## InGa3N4 (space group Cm), -1% biaxial strain in the (100) plane
DFT-PBE results
cell length a: 12.22 Å
unit cell dimension b: 3.271 Å
cell parameter along the c axis: 5.687 Å
density: 6.255 g cm⁻³
average nearest-neighbour interatomic distance: 1.981 Å
shortest Ga–X distance (X in the first shell): 1.932 Å

## Ta4C5 (space group I4/m, tetragonal), +2% (001) biaxial strain
DFT-PBE results
atomic volume: 12.5 Å^3/atom

## In3AlB2N6 (space group Cm, monoclinic)
TPSS results
density of states N(E) averaged over approximately E_F ± 0.4 eV: 0.060 states/eV per atom

## D022 NbAl3, (001)-plane biaxial strain: +2.25%, cell clamped out of plane
MACE-MPA-0 (machine-learned potential) results
remark: without LO-TO splitting
highest-frequency Γ mode without LO–TO splitting: 317 cm-1

## WC-type HfS
DFT-PBE results
B_0: 154 GPa

## RuCoPtAl3 (space group P4mm, tetragonal)
PET-OMat-S (machine-learned potential) results
ΔE_f: -0.77 eV per atom

## HfTe2 (space group P-3m1, trigonal)
r2SCAN+rVV10 results
density of states N(E) averaged over approximately E_F ± 0.2 eV: 0.146 states/eV per atom

## GeO2 (space group C2221)
DFT-PBE results
lowest optical-branch frequency at the BZ center (negative for an imaginary mode): -64.03 cm-1

## Ru5NiGe3Si3 (space group Imm2, orthorhombic)
DFT-r2SCAN results
distance from silicon to the furthest atom in its first coordination sphere: 3.013 Å

## In4GaAl2P7 (space group R3m, rhombohedral), ε_[11-20] = -3%, uniaxial
DFT-PBE results
directionally averaged hole effective mass (harmonic mean): 0.202 mₑ
strain energy E_s: 6.934 meV atom⁻¹
uniaxial stress (+ tensile, − compressive): -3.097 GPa

## Mo3Co (space group Pm-3n, cubic)
PET-OMat-S (machine-learned potential) results
Hill shear modulus: 96.95 GPa
polycrystalline Young's modulus (Hill): 256.4 GPa
elastic stiffness constant C11: 423.2 GPa
elastic stiffness constant C12: 149.5 GPa
elastic stiffness constant C44: 76.75 GPa
ν (Hill average): 0.323

## Al7As4Sb3 (space group R3m, rhombohedral), -4.5% (0001) biaxial strain
rev-vdW-DF2 results
strain energy E_s: 46.96 meV atom⁻¹
average of the two in-plane principal stresses (tension taken as positive): -6.795 GPa